According to rev-vdW-DF2, the reaction Mo((CH3)3CN)(NH3)* → Mo((CH3)3CN)(NH2)* + H* on Mo/N-terminated β-Mo2N(001) (remark: the program warned about an electronic state) has a N-H distance in the transition state (breaking bond) of 1.28 Å, a magnitude of the transition state's imaginary frequency (rigid slab) of 1021 cm-1, a net Bader charge on the adsorbate in the transition state of -0.47 e and a zero-point correction to the forward barrier of -0.17 eV.
At the rev-vdW-DF2 level, Ta(NH<sub>3</sub>)F<sub>5</sub>* dissociation to Ta(NH<sub>2</sub>)F<sub>5</sub>* + H* over ε-TaN(10-11) with N termination (remark: the barrier may be far too high, as the path may not begin at the reactant's lowest pose) shows a N-H distance in the transition state (breaking bond) of 1.48 Å, a magnitude of the transition state's imaginary frequency (rigid slab) of 1311 cm-1, a net Bader charge on the adsorbate in the transition state of -1.09 e and a zero-point correction to the forward barrier of -0.24 eV.
At the rev-vdW-DF2 level, H loss from adsorbed NH<sub>3</sub> to give NH<sub>2</sub>* and H* on Mo(110) after preadsorption of 2.3 C5H5 per nm² (1.75 nm² cell) shows a N-H distance in the transition state (breaking bond) of 1.32 Å, a magnitude of the transition state's imaginary frequency (rigid slab) of 1277 cm-1, a net Bader charge on the adsorbate in the transition state of -0.33 e and a zero-point correction to the forward barrier of -0.18 eV.
At the rev-vdW-DF2 level, the reaction Ti(NH2)Br3* → Ti(NH)Br3* + H* on N/Ti-terminated TiN(100) shows a N-H distance in the transition state (breaking bond) of 1.40 Å, a magnitude of the transition state's imaginary frequency (rigid slab) of 1469 cm-1, a net Bader charge on the adsorbate in the transition state of -0.68 e and a zero-point correction to the forward barrier of -0.16 eV.
According to rev-vdW-DF2, CHNH<sub>2</sub>* dissociation into CHNH* and H* on the Si-terminated C49-TiSi<sub>2</sub>(021) surface (a < c < b) (remark: the surface itself rearranges) has a N-H distance in the transition state (breaking bond) of 1.39 Å, a magnitude of the transition state's imaginary frequency (rigid slab) of 1257 cm-1, a net Bader charge on the adsorbate in the transition state of -1.28 e and a zero-point correction to the forward barrier of -0.20 eV.
At the rev-vdW-DF2 level, CHNHC(ads) → CHNC(ads) + H(ads) on the Ru(10-11) surface shows a N-H distance in the transition state (breaking bond) of 1.51 Å, a magnitude of the transition state's imaginary frequency (rigid slab) of 1161 cm-1, a net Bader charge on the adsorbate in the transition state of -0.90 e and a zero-point correction to the forward barrier of -0.20 eV.